At the GGA-PBE level, ScGa2AlO6 in #8 (at 2.5 GPa) shows a maximum distance from Ga to its first-shell neighbors of 1.991 Å and a volumetric strain of -1.842 %.

At the GGA-PBEsol level, In2GaN3 in #6 (uniaxially strained by +2.4% along [010]) shows a maximum distance from Ga to its first-shell neighbors of 2.029 Å and an average transverse strain of -0.727 %.

At the GGA-PBE level, In3GaAlSb5 in #8 (-3% equibiaxial strain in (100)) shows a maximum distance from Ga to its first-shell neighbors of 2.693 Å and a strain along the (100) plane normal of 2.146 %.

At the PBE+D3(BJ) level, In3GaTeSe3 in #8 (uniaxially strained by +2% along [001]) shows a maximum distance from Ga to its first-shell neighbors of 2.680 Å and an average transverse strain of -0.579 %.

According to GGA-PBEsol, InGa5N4As2 in Cm (+1.5% uniaxial strain along [010]) has a maximum distance from Ga to its first-shell neighbors of 2.088 Å and an average transverse strain of -0.397 %.

At the GGA-PBE level, Ga2Al2SbAs3 in #8 (+2.25% equibiaxial strain in (010)) shows a maximum distance from Ga to its first-shell neighbors of 2.685 Å and a strain along the (010) plane normal of -1.087 %.

At the r2SCAN+D3(BJ) level, In6Ga2Te3Se5 in Pm (+1% biaxial strain in the (001) plane) shows a maximum distance from Ga to its first-shell neighbors of 2.669 Å and a strain along the (001) plane normal of -0.733 %.

At the GGA-PBEsol level, GaSn11 in Cm (-2.4% biaxial strain in the (001) plane) shows a maximum distance from Ga to its first-shell neighbors of 3.412 Å and a strain along the (001) plane normal of 2.523 %.

At the GGA-PBEsol level, AuGa3 in #38 (+1.5% equibiaxial strain in (001)) shows a maximum distance from Ga to its first-shell neighbors of 3.114 Å and a strain along the (001) plane normal of -1.703 %.

At the GGA-PBEsol level, Ga2AlN3 in #8 (uniaxially strained by -1.5% along [100]) shows a maximum distance from Ga to its first-shell neighbors of 1.957 Å and an average transverse strain of 0.382 %.

According to GGA-PBEsol, GaInAsSb in #12 (at 4 GPa) has a maximum distance from Ga to its first-shell neighbors of 3.032 Å and a volumetric strain of -5.284 %.

According to r²SCAN, InGa2AlSb4 in #25 (at 4 GPa) has a maximum distance from Ga to its first-shell neighbors of 2.617 Å and a volumetric strain of -6.462 %.

According to GGA-PBE, Ni2GaAs in #26 has a maximum distance from Ga to its first-shell neighbors of 2.551 Å.

At the GGA-PBE level, InGaAl2O6 in #8 (uniaxially strained by -1% along [100]) shows a maximum distance from Ga to its first-shell neighbors of 1.948 Å and an average transverse strain of 0.307 %.

According to GGA-PBE, ordered Ga0.5Al0.5N in #8 (+2% equibiaxial strain in (001)) has a maximum distance from Ga to its first-shell neighbors of 2.007 Å and a strain along the (001) plane normal of -1.404 %.

According to GGA-PBEsol, Sc2GaN3 in #71 (uniaxially strained by +1.2% along [100]) has a maximum distance from Ga to its first-shell neighbors of 2.224 Å and an average transverse strain of -0.256 %.

At the GGA-PBEsol level, ordered In0.5Ga0.5N in #8 (uniaxially strained by -0.5% along [001]) shows a maximum distance from Ga to its first-shell neighbors of 1.999 Å and an average transverse strain of 0.160 %.

According to GGA-PBE, Mg2ScGa3O8 in Cm (+0.75% biaxial strain in the (001) plane) has a maximum distance from Ga to its first-shell neighbors of 2.137 Å and a strain along the (001) plane normal of -0.807 %.

According to r²SCAN, InBiGaAlSb4 in #39 (-2% equibiaxial strain in (100)) has a maximum distance from Ga to its first-shell neighbors of 2.706 Å and a strain along the (100) plane normal of 2.427 %.

According to r²SCAN, ordered In0.75Ga0.25Se in #65 (uniaxially strained by -1.5% along [001]) has a maximum distance from Ga to its first-shell neighbors of 2.974 Å and an average transverse strain of 0.525 %.

At the GGA-PBEsol level, InGaAlN3 in #8 (-1% equibiaxial strain in (001)) shows a maximum distance from Ga to its first-shell neighbors of 1.984 Å and a strain along the (001) plane normal of 0.806 %.

According to r²SCAN, β-HGaO2 (+1% equibiaxial strain in (001)) has a maximum distance from Ga to its first-shell neighbors of 2.128 Å and a strain along the (001) plane normal of -0.626 %.

According to r²SCAN, Ga5AlP6 in C222 (+2.4% biaxial strain in the (001) plane) has a maximum distance from Ga to its first-shell neighbors of 2.386 Å and a strain along the (001) plane normal of -2.130 %.

At the r²SCAN level, ordered Ga0.2Al0.8P in #44 (uniaxially strained by +0.5% along [010]) shows a maximum distance from Ga to its first-shell neighbors of 2.372 Å.

At the GGA-PBE level, InGa3N4 in Cm (+0.5% biaxial strain in the (100) plane) shows a maximum distance from Ga to its first-shell neighbors of 2.050 Å and a strain along the (100) plane normal of -0.257 %.

According to GGA-PBE, Ga5AlN6 in Cm (at 5 GPa) has a maximum distance from Ga to its first-shell neighbors of 1.971 Å and a volumetric strain of -2.660 %.

At the GGA-PBE level, La2FeNiGa4 in #38 (+2.4% equibiaxial strain in (001)) shows a maximum distance from Ga to its first-shell neighbors of 2.627 Å and a strain along the (001) plane normal of -1.526 %.

According to GGA-PBE, InGaAl2N4 in #8 (uniaxially strained by +1.5% along [001]) has a maximum distance from Ga to its first-shell neighbors of 2.064 Å and an average transverse strain of -0.372 %.

At the GGA-PBEsol level, GaAl2As3 in #44 (uniaxially strained by -3.6% along [100]) shows a maximum distance from Ga to its first-shell neighbors of 2.463 Å and an average transverse strain of 0.896 %.

According to GGA-PBE, AlIn2Ga3N6 in #8 (uniaxially strained by +0.5% along [100]) has a maximum distance from Ga to its first-shell neighbors of 2.040 Å and an average transverse strain of -0.127 %.

At the GGA-PBEsol level, InGa2P3 in #8 (uniaxially strained by +0.75% along [100]) shows a maximum distance from Ga to its first-shell neighbors of 2.405 Å and an average transverse strain of -0.188 %.

At the GGA-PBEsol level, Ga3As2Sb in #44 (+0.75% equibiaxial strain in (001)) shows a maximum distance from Ga to its first-shell neighbors of 2.645 Å and a strain along the (001) plane normal of -0.680 %.